Computed values

Formula & Symmetry & Theory & Result \\
\hline
Hf2 O1 Zr1 & Cc & derived from Eliashberg theory (on r²SCAN's linear response, with PBEsol's spin-orbit correction) & depairing current density without defects 0.00 MA/cm² \\
As4 Ga2 Sr3 & C2/c & HSE & calculated band gap 1.4 eV \\
As1 Rh1 S1 & P2$_1$3 & HSE06, with r²SCAN's spin-orbit correction & calculated band gap in the photodiode 1.91 eV \\
Ag2 Co1 Cu1 O4 & P2/m & HSE & highest vibration at Γ, without the longitudinal shift, in HSE06 653 cm⁻¹; strength of the strongest infrared line in HSE06 1050 km/mol per formula unit; strength per volume of all the infrared lines in HSE06 37.02 km/mol per Å³; share of the strongest infrared line in the strength of all, in HSE06 31 %; frequency of the strongest infrared line in HSE06 545 cm⁻¹ \\